Formula & Case & Method & Boron-11 quadrupole coupling constant (QCC) [MHz] & η$_Q$ & Spin density integrated over the atom's Voronoi cell [electrons] & l = 0 projected spin population in the atom's PAW sphere [electrons] & net p-electron spin within the atom's projector augmented-wave sphere [electrons] \\
\hline
cubic BN & B self-interstitial, charge 0, spin 1/2, about C2v symmetry, nucleus: B with 1 N at 1.28 Å and 2 B at 1.55 Å, part of the defect, 1.28 Å from the atom with the most spin & HSE06 & 6.56 & 0.04 & 0.100 & -0.004 & 0.096 \\